First-principles data

Task: estimate the PET-MAD-S 1.6 (machine-learned potential) result for ordered AgCl₀.₅Br₀.₅ [Amm2, orthorhombic].
Answer: mean atomic volume 22 Å³ per atom

Task: estimate the PBE result for a freestanding sheet of MoO₂ (molybdenum(IV) oxide) (in-plane strain: +4%, biaxial).
Answer: energy relative to the unstrained structure 67.11 meV/atom and mean normal membrane stress (tension positive) 10.69 N/m